compound  system  method  remark  result
amorphous 1:1:2 indium-gallium-zinc oxide  Ga atom (bonded to 4 O; 2.59 Å from the defect) at interstitial H (charge -1; as a hydroxyl; nearest metals Zn at 2.6 Å, Zn at 2.6 Å, Ga at 2.6 Å, Ga at 2.6 Å and In at 2.9 Å)  HSE06 on r2SCAN geometries  such values missed their lab check; a learned potential made the glass; metals trap two of the electrons, and in HSE06 such forms are almost never as stable as charge +1; includes a lasting rearrangement of the glass  ⁷¹Ga QCC (C_Q) 19.0 MHz
amorphous 1:3:2 indium-gallium-zinc oxide  Ga atom (bonded to 4 O; 3.38 Å from the defect) at interstitial H (charge -1; as a hydroxyl; nearest metals Ga at 2.3 Å, Zn at 2.5 Å, Ga at 2.8 Å, Zn at 2.8 Å and Ga at 2.9 Å)  r2SCAN  such values missed their lab check; a learned potential made the glass; metals trap two of the electrons, and in HSE06 such forms are almost never as stable as charge +1  ⁷¹Ga QCC (C_Q) 24.9 MHz; EFG asymmetry parameter η 0.58
amorphous InGaZnO4  Ga atom (bonded to 5 O; 3.89 Å from the defect) at an O vacancy holding one H (charge -1; as H on metal; the missing O was bonded to 2 In and 1 Ga; nearest metals In at 1.9 Å, In at 2.5 Å, Ga at 3.1 Å, Ga at 3.7 Å and Ga at 3.8 Å)  HSE06 on r2SCAN geometries  such values missed their lab check; a learned potential made the glass; it may ionize in a larger cell; metals trap two of the electrons, and in HSE06 such forms are almost never as stable as charge +1  ⁷¹Ga QCC (C_Q) 18.6 MHz
non-crystalline In-Ga oxide of metal composition In:Ga = 1:2  Ga atom (bonded to 4 O at 1.82 to 1.92 Å) (the lower in coupling of 2 such), defect-free, quenched sample 2  r2SCAN  such values missed their lab check; a learned potential made the glass  ⁷¹Ga QCC (C_Q) -12.5 MHz; EFG asymmetry parameter η 0.89
amorphous 2:2:1 indium-gallium-zinc oxide  Ga atom (bonded to 4 O; 2.72 Å from the defect) at interstitial H (charge -1; as a hydroxyl; nearest metals In at 2.6 Å, Ga at 2.7 Å, In at 2.8 Å, In at 2.9 Å and In at 2.9 Å)  LAK on r2SCAN geometries  such values missed their lab check; a learned potential made the glass; the structure isn't a minimum in HSE06; metals trap two of the electrons, and in HSE06 such forms are almost never as stable as charge +1; includes a lasting rearrangement of the glass  ⁷¹Ga QCC (C_Q) 11.5 MHz
amorphous 1:2:1 indium-gallium-zinc oxide  Ga atom (bonded to 4 O at 1.85 to 1.87 Å), defect-free, quenched sample 3  r2SCAN  such values missed their lab check; a learned potential made the glass; the sign means little, as η is near 1  ⁷¹Ga QCC (C_Q) 12.5 MHz; EFG asymmetry parameter η 0.90
non-crystalline In-Ga oxide of metal composition In:Ga = 2:1  Ga atom (bonded to 5 O; to 4 O without the defect; 2.61 Å from the defect) at interstitial H (charge +1; as a hydroxyl; nearest metals Ga at 2.5 Å, Ga at 2.6 Å, In at 2.7 Å, In at 2.8 Å and In at 2.9 Å)  r2SCAN  such values missed their lab check; a learned potential made the glass  ⁷¹Ga QCC (C_Q) 17.9 MHz; EFG asymmetry parameter η 0.65
amorphous-phase Ga2O3  Ga atom (bonded to 4 O; to 5 O without the defect; 2.30 Å from the defect) at an O vacancy (charge 0; the missing O was bonded to 3 Ga; nearest metals Ga at 1.4 Å, Ga at 1.5 Å, Ga at 2.3 Å, Ga at 3.2 Å and Ga at 3.6 Å)  r2SCAN  such values missed their lab check; a learned potential made the glass  ⁷¹Ga QCC (C_Q) -25.5 MHz; EFG asymmetry parameter η 0.79
non-crystalline Ga-Zn oxide of metal composition Ga:Zn = 5:1  Ga atom (bonded to 4 O at 1.77 to 1.88 Å) (the higher in coupling of 2 such), defect-free, quenched sample 2  HSE06 on r2SCAN geometries  such values missed their lab check; a learned potential made the glass  ⁷¹Ga QCC (C_Q) -21.6 MHz
non-crystalline In-Ga oxide of metal composition In:Ga = 1:1  Ga atom (bonded to 4 O at 1.84 to 1.90 Å), defect-free, quenched sample 4  r2SCAN  such values missed their lab check; a learned potential made the glass; the sign means little, as η is near 1  ⁷¹Ga QCC (C_Q) 6.9 MHz; EFG asymmetry parameter η 0.92
amorphous 2:1:1 indium-gallium-zinc oxide  Ga atom (bonded to 4 O; 3.32 Å from the defect) at an O vacancy (charge 0; the missing O was bonded to 3 In and 1 Zn; nearest metals In at 1.8 Å, In at 2.0 Å, Zn at 2.1 Å, In at 2.6 Å and Ga at 3.3 Å)  HSE06 on r2SCAN geometries  such values missed their lab check; a learned potential made the glass; the sign means little, as η is near 1  ⁷¹Ga QCC (C_Q) 10.6 MHz
amorphous In-Ga oxide (In:Ga = 1:5)  Ga atom (bonded to 4 O; to 5 O without the defect; 2.14 Å from the defect) at an O vacancy (charge +2; the missing O was bonded to 3 Ga; nearest metals Ga at 2.1 Å, Ga at 2.6 Å, Ga at 2.7 Å, Ga at 3.1 Å and Ga at 3.4 Å)  HSE06 on r2SCAN geometries  such values missed their lab check; a learned potential made the glass; includes a lasting rearrangement of the glass  ⁷¹Ga QCC (C_Q) -22.9 MHz